intermetallic FeCo2Ni (I-4m2, No. 119) was studied in r2SCAN, where its ε″ (interband, 0.5 eV) equals 42, its ε″ (interband, 0.75 eV) equals 28, its ε″ (interband, 1 eV) equals 25, its ε″ (interband, 1.25 eV) equals 24, its ε″ (interband, 1.5 eV) equals 25 and its ε″ (interband, 2 eV) equals 25.

the magnesium manganese vanadium oxide Mg14MnVO16 (Pmmm, No. 47) was studied in r²SCAN+U, where its electron effective mass along the c axis equals 0.37 m₀, its electron effective mass along [010] equals 0.37 m₀ and its electron effective mass along a equals 0.38 m₀.

the rubidium lead scandium bromide RbPbScBr6 (P-31c, No. 163) was studied in HSE06, where its theoretical bandgap energy equals 4.29 eV.

Within r²SCAN+rVV10, AcSbS (P4/nmm, No. 129) is found to have an average atomic basin volume of actinium from Bader analysis of 24.5 Å3, an average atomic basin volume of antimony from Bader analysis of 31.3 Å3 and an average atomic basin volume of sulfur from Bader analysis of 29.6 Å3.

intermetallic Nb2CuZn (P4/mmm, No. 123) was studied in r2SCAN, where its ε″ (interband, 3 eV) equals 21 and its ε″ (interband, 5 eV) equals 6.6.

Within r²SCAN+rVV10, RbTl2IF2 (P21/m) is found to have a DOS effective mass md* of the conduction band of 2.0 m₀, a CB effective density of states at 300 K of 7e+19 per cm³, an energy distance from the lowest conduction band to the next of 0.08 eV, a valence-band hole effective mass of 0.97 m₀, an effective hole mass for density of states calculations of 1.1 m₀ and an effective density of states in the valence band at 300 K of 3e+19 per cm³.

Within r2SCAN, AgSrAsO4 (Cmcm, No. 63) is found to have an electron effective mass m* of 0.38 m₀.

Y2Sr2Si2O (I4/mmm, No. 139) was studied in r2SCAN, where its modulus of rigidity (G) equals 44.3 GPa, its E-modulus equals 107 GPa, its transverse contraction ratio equals 0.21, its crystallographic density Dx equals 3.98 g/cc, its bulk modulus (K) equals 59.2 GPa and its universal elastic anisotropy index equals 0.33.

intermetallic YTi4Rh5 (P4/mmm, No. 123) was studied in r2SCAN, where its average atomic basin volume of yttrium from Bader analysis equals 15.2 Å3, its average atomic basin volume of titanium from Bader analysis equals 9.4 Å3 and its average atomic basin volume of rhodium from Bader analysis equals 21.0 Å3.

the calcium palladium silver antimonide Ca2Pd3AgSb4 (P-4m2, No. 115) was studied in r2SCAN, where its perceptual lightness L* equals 65, its CIELAB red-green coordinate a* equals 22, its b* equals -2 and its chroma C* equals 22.

Within r²SCAN+rVV10, NaHI2 (Pnma) is found to have a shortest H–I bond length of 1.85 Å and a shortest Na–I bond length of 3.15 Å.

Within r2SCAN, intermetallic CaAg2In5 (Immm, No. 71) is found to have a stiffness matrix element C11 of 79.2 GPa, a stiffness matrix element C12 of 37.0 GPa, a stiffness matrix element C13 of 32.9 GPa, a stiffness matrix element C22 of 101 GPa, a stiffness matrix element C23 of 49.3 GPa and a stiffness matrix element C33 of 72.6 GPa.